[harmonic transition-state theory on optB88-vdW//rev-vdW-DF2] reaction SiHOH* → OH* + SiH* on Mo/Si-terminated tetragonal MoSi2(110) (remark: the same calculation in rev-vdW-DF2 missed its lab check on barriers): log10 k_fwd (s⁻¹) at 200 °C = 3.1, log10 k_fwd (s⁻¹) at 300 °C = 4.8, log10 k_fwd (s⁻¹) at 400 °C = 5.9, lg(k_rev/s⁻¹) at 300 °C, site-normalised, unit coverages = 6.2
[harmonic transition-state theory on r²SCAN+rVV10//rev-vdW-DF2] reaction Rh(hfac)(CO)* → Rh(hfac)* + CO* on Rh(111), hfac: hexafluoroacetylacetonate (remark: the same calculation in rev-vdW-DF2 missed its lab check on barriers; the slab's lower magnetic state isn't used): log10 k_fwd (s⁻¹) at 200 °C = 7.7, log10 k_fwd (s⁻¹) at 300 °C = 8.6, log10 k_fwd (s⁻¹) at 400 °C = 9.2, lg(k_rev/s⁻¹) at 300 °C, site-normalised, unit coverages = 10.5